- orthorhombic Nb2CuSi2 [Immm]: r²SCAN phonon-limited resistivity at 300 K 24 μΩ cm
- Ca2Al2S5 [Ima2]: MS-B86bl volume 22 Å³/atom